Simulation summary

With PET-OMat-S (machine-learned potential), we obtain for Ta on the W site (site 3 of 3) in W₃MoSSe₇ (P3m1) (1 in 9) (remark: doubtful: it includes the strain energy of another functional's geometry) a substitution energy E_sub of -0.72 eV. Calculations on Pb on the Sn site in Sr₂HfSnO₆ (C2/m) (1 in 4) with DFT-PBEsol yield a substitution energy E_sub of 2.95 eV.